Calculations on a free-standing (112) slab of tetragonal (P42/nmc) ZrO$_2$ with 8 cation layers (orientation given for a 3.6 × 3.6 × 5.2 Å bulk cell, each surface carrying 1 adsorbed HCl per 37 Å²) with LDA on r2SCAN+rVV10 geometries (remark: not checked against measurements; it may have no barrier to the lower form; sensitive to the arrangement of H; only metastable) yield a magnitude of the difference between its faces' vacuum levels of 0.23 eV.